With HSE, we obtain for monoclinic SrSi$_{2}$O$_{5}$ (space group C2/c, No. 15) a calculated band gap of 6.4 eV.